Simulation summary

Q: What does DFT-r2SCAN give for Sc2VAsO8 (I-4m2)?
A: The E_onset (α = 10 μm⁻¹) is 4.044 eV, the R at 589 nm is 14.17 %, the n at 589 nm is 2.207, the Im(ñ) at 589 nm is 0.000 and the n at 193 nm is 2.680.

Q: What does mBJ give for Ba2GeAs2 (P21/c)?
A: The E_onset (α = 10 μm⁻¹) is 1.494 eV, the R at 589 nm is 36.09 %, the n at 589 nm is 3.575, the Im(ñ) at 589 nm is 1.203, the n at 193 nm is 1.241 and the Im(ñ) at 193 nm is 1.961.

Task: estimate the SCAN result for Ag4SiGeS6 (Cm).
Answer: E_onset (α = 10 μm⁻¹) 2.139 eV, R at 589 nm 26.45 %, n at 589 nm 3.053, Im(ñ) at 589 nm 0.421, n at 193 nm 2.238 and Im(ñ) at 193 nm 1.400

Q: What does evGW0@r²SCAN give for YCuMo2O8 (P-1) (remark: doubtful: the cell's symmetry or starting geometry may have kept it from a lower structure)?
A: The E_onset (α = 10 μm⁻¹) is 2.410 eV, the R at 589 nm is 24.26 %, the n at 589 nm is 2.935 and the Im(ñ) at 589 nm is 0.122.